Simulation summary

Crystal & Case & Theory & Remark & Result \\
\hline
amorphous InGaZnO4 of low density (4.75 g/cm³) & H atom (neighbours In at 1.79 Å (which has 4 O), In at 2.13 Å (5 O); nearest O at 2.63 and 2.78 Å) at an O vacancy holding two H (charge 0; as two H on metals; the missing O was bonded to 2 In, 1 Ga and 1 Zn; nearest metals In at 2.0 Å, Ga at 2.3 Å, In at 2.5 Å, Zn at 2.5 Å and Zn at 3.4 Å) & r²SCAN & such values missed their lab check, which had only other elements; a learned potential made the glass & ²H NMR quadrupolar coupling parameter C_Q 0.057 MHz; quadrupolar asymmetry parameter η$_Q$ 0.24 \\
amorphous In-Ga-Zn oxide (In:Ga:Zn = 10:1:1) & O atom (bonded to 2 In and 1 Ga; 1.75 Å from the defect) at interstitial H (charge +1; as a hydroxyl; nearest metals Ga at 2.4 Å, In at 2.6 Å, In at 2.9 Å, In at 3.1 Å and In at 3.3 Å) & LAK on r2SCAN geometries & such values missed their lab check; a learned potential made the glass; includes a lasting rearrangement of the glass; the sign means little, as η is near 1 & ¹⁷O quadrupolar coupling constant C_Q -2.90 MHz \\
gaseous Ni(CO)(CNMe) & name: carbonyl(methyl isocyanide)nickel & binary-encounter-Bethe (BEB) theory on Hartree-Fock orbitals with an ωB97M-V threshold & not checked against measurements; its ionization threshold is unsure; Hartree-Fock's electronic state may differ from DFT's & peak value of the total electron ionisation cross-section Q$_{ion}$ 12.4 Å²; electron energy E$_{max}$ at peak ionization cross section 97 eV \\
gaseous SnMe & name: methyltin & r2SCAN-D4//ωB97X-D3(BJ) & not checked against measurements & vertical ionization energy 6.89 eV; adiabatic ionisation energy 6.87 eV; vertical EA 0.99 eV; electron affinity (adiabatic) 1.04 eV; vertical electron detachment energy of the anion 1.06 eV \\
the reaction CH3CHCH* → CH2CHCH* + H* on Si-terminated C54-TiSi2(111) & - & optB88-vdW//rev-vdW-DF2 & the same calculation in rev-vdW-DF2 missed its lab check & activation energy from the adsorbed reactant 1.31 eV \\
aminated monoclinic HfO2(001), with 3.8 bridging NH2 and 3.8 bridging OH per nm² & reaction N-H* + HfCl4 → N-HfCl3* + HCl (first ligand exchange), 1.06 nm² surface cell & RPBE//r2SCAN+rVV10 & r2SCAN+rVV10 missed its lab check on barriers; other bonds change too & activation energy from the adsorbed state 1.85 eV; energy of the transition state above the separated reactants 1.55 eV; reverse barrier from the adsorbed products 0.10 eV; effective energy barrier including the desorption step (largest climb from any state to any later state) 1.85 eV \\
TS geometry for migration of atomic oxygen into Rh(110) & 1.6 O/nm², most stable surface site ↔ most stable subsurface site within the top 2.15 Å & rev-vdW-DF2 & - & maximal displacement magnitude among host atoms 1.12 Å; host-lattice strain energy 2.05 eV \\
W(110) (clean surface) & reaction MoCl5 → MoCl4* + Cl* at a full inhibitor layer of tris(dimethylamino)(methyl)silane (bound by SiMe(NMe2)3 → SiC5H15N2* + C2H6N*; 1.3 per nm²), less one molecule per cell,, surface cell area 1.48 nm², p = 10 Pa & transition-state theory on r2SCAN+rVV10 & not checked against measurements; with estimated vibrations & Arrhenius activation energy at 400 °C, relative to the adsorbed state 0.49 eV; log₁₀ of the Arrhenius prefactor for the surface reaction starting from the adsorbed state, in s⁻¹, at 400 °C 13.2; log10 of the surface reaction rate constant relative to the adsorbed state, k in s⁻¹, T = 400 °C 9.5; log10(r$_{fwd}$ / s⁻¹) per site at 400 °C, reverse reaction neglected 4.1 \\